DFT results

Al replacing Ru at the Σ7 (321) symmetric tilt boundary about [-111] in CsCl-type RuAl, on an Ru site 1.2 Å from the boundary plane, one antisite atom per 1.00 nm² / r2SCAN (remark: not checked against measurements) / impurity segregation energy with respect to a substitutional lattice site in bulk RuAl (negative if bound) -0.38 eV
Mn on the Ru site at the coincidence interface between RuAl(110) and O-terminated α-quartz SiO₂(0001), A = 1.26 nm² per solute, coincidence lattice of 10:6 surface meshes, azimuthal rotation 0°, SiO₂ strained by 1.1% and -1% / RPBE (remark: not checked against measurements; an idealized interface, with no sites tried inside the SiO2; the partner has distorted; the host has moments that may be an artifact; the interface was relaxed in a higher electronic state) / segregation energy at the most stable site, relative to a substitutional site in bulk RuAl (negative = favorable segregation) -1.17 eV
Ti substituting for Ru at the coincidence interface of RuAl(110) with Si-terminated 3C-SiC(111), substituting on the most compressed Ru site, one solute atom per 1.64 nm², matched at 13:20 surface cells, rotated by 16.1°, SiC strained by 0.8% and -1.3% / r2SCAN (remark: not checked against measurements; an idealized interface, with no sites tried inside the SiC; the host has moments that may be an artifact) / impurity segregation energy with respect to a substitutional lattice site in bulk RuAl (negative if bound) 0.30 eV
substitutional Mo on Al sites at the RuAl(110)/TaN(0001) interface (WC-type TaN, Ta-terminated), A = 1.51 nm² per solute, coincidence lattice of 6:10 surface meshes, azimuthal rotation 24.7°, TaN strained by 1.6% and -0.5% / r2SCAN (remark: not checked against measurements; an idealized interface, with no sites tried inside the TaN) / segregation energy at the most stable site, relative to a substitutional site in bulk RuAl (negative = favorable segregation) 0.09 eV